r2SCAN meta-GGA run on AgIrF7 [C2/m] finished: volumetric mass density = 4.55 g cm⁻³, decomposition energy ΔE_d (compound minus competing phases) = 55 meV atom⁻¹, cohesive energy (E_coh) = 3.31 eV atom⁻¹
r2SCAN meta-GGA run on SrNiF6 [R-3m] finished: volumetric mass density = 4.48 g cm⁻³, decomposition energy ΔE_d (compound minus competing phases) = -153 meV atom⁻¹, cohesive energy (E_coh) = 4.21 eV atom⁻¹